DFT results

Crystal; Symmetry; Theory; Remark; ω_max(Γ) [cm-1]
BaPdBi2; Cmcm; GGA-PBEsol; without LO-TO splitting; 155
Mn5Si2Al; I4/mmm; GGA-PBEsol; without LO-TO splitting; 392
SrZrSb; I4/mmm; SevenNet-l3i5 (machine-learned potential); without LO-TO splitting; 148
ZrAu6Al; P4/mmm; GGA-PBEsol; without LO-TO splitting; 192